Computed values

- ScTi2InC [P4/mmm], neutral C vacancy, 30-atom cell, from the pure elements: DFT (LDA) (remark: doubtful: it includes the strain energy of another functional's geometry) formation energy 2.92 eV
- Pd6Au5Al [Immm], V_{Au}^0 defect (site 2 of 3), 24-atom cell, from the pure elements: r²SCAN+SOC (remark: doubtful: it includes the strain energy of another functional's geometry) formation energy 1.53 eV